amorphous Ga-Zn mixed oxide with a molar Ga-to-Zn ratio of 2:1, O atom (bonded to 3 Ga at 1.85 to 2.07 Å), defect-free, quenched sample 2 / HSE06 on r²SCAN geometries (remark: such values missed their lab check; a learned potential made the glass) / quadrupole coupling C_Q of ¹⁷O: 4.02 MHz
InGaZnO₄ (amorphous), O atom (bonded to 3 In and 1 Ga; 2.78 Å from the defect) at interstitial H (charge +1; as a hydroxyl; nearest metals In at 2.6 Å, In at 2.6 Å, In at 2.8 Å, Ga at 3.3 Å and In at 3.3 Å) / HSE06 on r²SCAN geometries (remark: such values missed their lab check; a learned potential made the glass) / quadrupole coupling C_Q of ¹⁷O: 2.15 MHz
amorphous In-Ga-Zn oxide (In:Ga:Zn = 2:1:3), O atom (bonded to 1 In and 3 Zn; 2.92 Å from the defect) at an O vacancy holding one H (charge +1; as H on metal; the missing O was bonded to 1 In, 1 Ga and 2 Zn; nearest metals Ga at 1.8 Å, Zn at 2.0 Å, Zn at 2.4 Å, In at 2.6 Å and Zn at 3.5 Å) / DFT-r2SCAN (remark: such values missed their lab check; a learned potential made the glass) / quadrupole coupling C_Q of ¹⁷O: -1.86 MHz / field-gradient asymmetry η: 0.49
amorphous indium gallium zinc oxide with an atomic ratio of In:Ga:Zn = 1:1:2, O atom (bonded to 1 Ga and 2 Zn; 3.22 Å from the defect) at interstitial H (charge +1; as a hydroxyl; nearest metals Ga at 2.4 Å, Ga at 2.6 Å, In at 2.8 Å, Zn at 3.1 Å and In at 3.3 Å) / DFT-r2SCAN (remark: such values missed their lab check; a learned potential made the glass) / quadrupole coupling C_Q of ¹⁷O: 4.43 MHz / field-gradient asymmetry η: 0.12
amorphous indium gallium zinc oxide with an atomic ratio of In:Ga:Zn = 10:1:1, O atom (bonded to 3 In and 1 Ga; 3.09 Å from the defect) at interstitial H (charge +1; as a hydroxyl; nearest metals In at 2.5 Å, In at 2.6 Å, Zn at 2.8 Å, In at 3.1 Å and Ga at 3.3 Å) / HSE06 on r²SCAN geometries (remark: such values missed their lab check; a learned potential made the glass; the sign means little, as η is near 1) / quadrupole coupling C_Q of ¹⁷O: 2.49 MHz
amorphous In-Ga-Zn oxide (In:Ga:Zn = 2:1:2), O atom (bonded to 1 In and 2 Ga; 2.96 Å from the defect) at an O vacancy (charge 0; the missing O was bonded to 1 In, 1 Ga and 1 Zn; nearest metals Ga at 1.6 Å, Zn at 1.6 Å, In at 2.0 Å, In at 3.5 Å and Ga at 3.6 Å) / HSE06 on r²SCAN geometries (remark: such values missed their lab check; a learned potential made the glass) / quadrupole coupling C_Q of ¹⁷O: -3.60 MHz
amorphous Ga-Zn mixed oxide with a molar Ga-to-Zn ratio of 1:5, O atom (bonded to 1 Ga and 3 Zn at 1.91 to 2.08 Å), defect-free, quenched sample 1 / LAK on r²SCAN geometries (remark: such values missed their lab check; a learned potential made the glass) / quadrupole coupling C_Q of ¹⁷O: 1.95 MHz
amorphous In-Zn mixed oxide with a molar In-to-Zn ratio of 1:3, O atom (bonded to 1 In and 3 Zn; 3.61 Å from the defect) (the lower in coupling of 2 such) at an O vacancy holding two H (charge +2; as one H on metal and a hydroxyl; the missing O was bonded to 1 In and 3 Zn; nearest metals Zn at 2.0 Å, Zn at 2.3 Å, Zn at 2.4 Å, In at 2.4 Å and Zn at 3.2 Å) / LAK on r²SCAN geometries (remark: such values missed their lab check; a learned potential made the glass) / quadrupole coupling C_Q of ¹⁷O: -2.26 MHz
amorphous In-Ga oxide (In:Ga = 1:1), O atom (bonded to 1 In and 2 Ga at 1.81 to 2.32 Å), defect-free, quenched sample 2 / r²SCAN with semicore states (remark: such values missed their lab check; a learned potential made the glass) / quadrupole coupling C_Q of ¹⁷O: -3.86 MHz
amorphous In-Ga-Zn oxide (In:Ga:Zn = 4:2:3), O atom (bonded to 4 In; 3.71 Å from the defect) at an O vacancy (charge 0; the missing O was bonded to 1 In and 2 Ga; nearest metals Ga at 1.5 Å, In at 1.7 Å, Ga at 2.9 Å, In at 3.0 Å and Zn at 3.2 Å) / DFT-r2SCAN (remark: such values missed their lab check; a learned potential made the glass) / quadrupole coupling C_Q of ¹⁷O: -2.37 MHz / field-gradient asymmetry η: 0.70
amorphous indium gallium zinc oxide with an atomic ratio of In:Ga:Zn = 5:1:6, O atom (bonded to 2 In and 1 Zn; 2.95 Å from the defect) at interstitial H (charge -1; as H on metal; nearest metals In at 1.9 Å, In at 2.0 Å, In at 2.2 Å, Zn at 2.9 Å and In at 3.5 Å) / LAK on r²SCAN geometries (remark: such values missed their lab check; a learned potential made the glass; usually not the lowest form at this charge; includes a lasting rearrangement of the glass) / quadrupole coupling C_Q of ¹⁷O: 4.49 MHz
amorphous indium gallium zinc oxide with an atomic ratio of In:Ga:Zn = 4:1:1, O atom (bonded to 3 In and 1 Zn; to 2 In and 1 Zn without the defect; 3.03 Å from the defect) at an O vacancy (charge +2; the missing O was bonded to 3 In and 1 Zn; nearest metals In at 2.4 Å, In at 2.6 Å, Zn at 2.6 Å, In at 2.7 Å and In at 3.3 Å) / DFT-r2SCAN (remark: such values missed their lab check; a learned potential made the glass) / quadrupole coupling C_Q of ¹⁷O: -1.86 MHz / field-gradient asymmetry η: 0.22
amorphous In-Ga-Zn oxide (In:Ga:Zn = 1:3:2), O atom (bonded to 1 In, 2 Ga and 1 Zn; 2.45 Å from the defect) at an O vacancy holding one H (charge +1; as H on metal; the missing O was bonded to 3 Ga and 1 Zn; nearest metals Ga at 1.8 Å, Ga at 2.2 Å, Ga at 2.3 Å, Zn at 2.3 Å and Ga at 2.9 Å) / LAK on r²SCAN geometries (remark: such values missed their lab check; a learned potential made the glass) / quadrupole coupling C_Q of ¹⁷O: 1.80 MHz
amorphous In-Ga mixed oxide with a molar In-to-Ga ratio of 1:5, O atom (bonded to 2 In and 2 Ga; 2.50 Å from the defect) at an O vacancy holding one H (charge +1; as H on metal; the missing O was bonded to 1 In and 3 Ga; nearest metals Ga at 2.0 Å, In at 2.3 Å, Ga at 2.4 Å, Ga at 2.9 Å and In at 3.6 Å) / HSE06 on r²SCAN geometries (remark: such values missed their lab check; a learned potential made the glass) / quadrupole coupling C_Q of ¹⁷O: -2.73 MHz
amorphous indium gallium zinc oxide with an atomic ratio of In:Ga:Zn = 3:1:2, O atom (bonded to 3 In and 1 Zn; 3.98 Å from the defect) at an O vacancy holding two H (charge +2; as one H on metal and a hydroxyl; the missing O was bonded to 2 In, 1 Ga and 1 Zn; nearest metals In at 2.0 Å, In at 2.2 Å, Ga at 2.2 Å, Zn at 2.9 Å and Ga at 3.4 Å) / HSE06 on r²SCAN geometries (remark: such values missed their lab check; a learned potential made the glass) / quadrupole coupling C_Q of ¹⁷O: 1.47 MHz
amorphous indium gallium zinc oxide with an atomic ratio of In:Ga:Zn = 2:1:1, O atom (neighbours Ga at 1.84 Å (which has 4 O), Zn at 2.01 Å (4 O), In at 2.10 Å (5 O); 2.46 Å from the defect) at an O vacancy (charge +2; the missing O was bonded to 2 In and 1 Zn; nearest metals In at 2.2 Å, Zn at 2.4 Å, In at 2.4 Å, In at 3.1 Å and Zn at 3.2 Å) / DFT-r2SCAN (remark: such values missed their lab check; a learned potential made the glass) / quadrupole coupling C_Q of ¹⁷O: 4.00 MHz / field-gradient asymmetry η: 0.75
amorphous Ga-Zn mixed oxide with a molar Ga-to-Zn ratio of 5:1, O atom (bonded to 3 Ga; 3.44 Å from the defect) at interstitial H (charge -1; as a hydroxyl; nearest metals Ga at 2.4 Å, Ga at 2.6 Å, Ga at 2.6 Å, Ga at 2.8 Å and Zn at 2.8 Å) / DFT-r2SCAN (remark: such values missed their lab check; a learned potential made the glass; it may ionize in a larger cell; metals trap two of the electrons, and in HSE06 such forms are almost never as stable as charge +1; includes a lasting rearrangement of the glass) / quadrupole coupling C_Q of ¹⁷O: 5.89 MHz / field-gradient asymmetry η: 0.37
amorphous indium gallium zinc oxide with an atomic ratio of In:Ga:Zn = 5:1:3, O atom (bonded to 3 In and 2 Zn; 3.04 Å from the defect) at interstitial H (charge +1; as a hydroxyl; nearest metals In at 2.5 Å, In at 2.6 Å, In at 2.7 Å, In at 2.7 Å and In at 3.0 Å) / HSE06 on r²SCAN geometries (remark: such values missed their lab check; a learned potential made the glass) / quadrupole coupling C_Q of ¹⁷O: 1.37 MHz
In₂O₃ (amorphous), O atom (bonded to 3 In; 3.18 Å from the defect) at an O vacancy holding one H (charge +1; as H on metal; the missing O was bonded to 4 In; nearest metals In at 1.9 Å, In at 2.2 Å, In at 2.3 Å, In at 2.5 Å and In at 3.7 Å) / LAK on r²SCAN geometries (remark: such values missed their lab check; a learned potential made the glass) / quadrupole coupling C_Q of ¹⁷O: 4.57 MHz
amorphous In-Ga mixed oxide with a molar In-to-Ga ratio of 3:1, O atom (bonded to 2 In and 1 Ga; 3.64 Å from the defect) at an O vacancy holding two H (charge 0; as two H on metals; the missing O was bonded to 3 In; nearest metals In at 1.9 Å, In at 2.1 Å, In at 2.1 Å, In at 3.7 Å and In at 3.7 Å) / HSE06 on r²SCAN geometries (remark: such values missed their lab check; a learned potential made the glass) / quadrupole coupling C_Q of ¹⁷O: 5.47 MHz
amorphous indium gallium zinc oxide with an atomic ratio of In:Ga:Zn = 1:2:1, O atom (neighbours Ga at 1.81 Å (which has 4 O), Ga at 1.89 Å (5 O), Zn at 2.07 Å (5 O), Zn at 2.43 Å (5 O); 2.55 Å from the defect) at an O vacancy holding one H (charge -1; as H on metal; the missing O was bonded to 1 In, 2 Ga and 1 Zn; nearest metals Ga at 1.6 Å, In at 1.8 Å, Ga at 2.1 Å, Zn at 2.6 Å and Zn at 3.6 Å) / HSE06 on r²SCAN geometries (remark: such values missed their lab check; a learned potential made the glass; metals trap two of the electrons, and in HSE06 such forms are almost never as stable as charge +1) / quadrupole coupling C_Q of ¹⁷O: -4.83 MHz / field-gradient asymmetry η: 0.82
amorphous indium gallium zinc oxide with an atomic ratio of In:Ga:Zn = 3:1:1, O atom (bonded to 2 In and 2 Zn; 3.57 Å from the defect) at an O vacancy holding two H (charge 0; as two H on metals; the missing O was bonded to 1 In and 3 Zn; nearest metals Zn at 1.9 Å, Zn at 2.1 Å, In at 2.1 Å, Zn at 2.8 Å and Zn at 3.3 Å) / DFT-r2SCAN (remark: such values missed their lab check; a learned potential made the glass) / quadrupole coupling C_Q of ¹⁷O: -1.60 MHz / field-gradient asymmetry η: 0.67
amorphous indium gallium zinc oxide with an atomic ratio of In:Ga:Zn = 1:4:1, O atom (bonded to 1 In, 1 Ga and 1 Zn; 3.32 Å from the defect) at interstitial H (charge +1; as a hydroxyl; nearest metals Ga at 2.4 Å, Ga at 2.6 Å, In at 2.6 Å, Ga at 2.8 Å and Ga at 2.9 Å) / DFT-r2SCAN (remark: such values missed their lab check; a learned potential made the glass; includes a lasting rearrangement of the glass) / quadrupole coupling C_Q of ¹⁷O: 5.29 MHz / field-gradient asymmetry η: 0.53
Ga₂O₃ (amorphous), O atom (bonded to 3 Ga at 1.87 to 1.92 Å), defect-free, quenched sample 3 / LAK on r²SCAN geometries (remark: such values missed their lab check; a learned potential made the glass) / quadrupole coupling C_Q of ¹⁷O: 3.96 MHz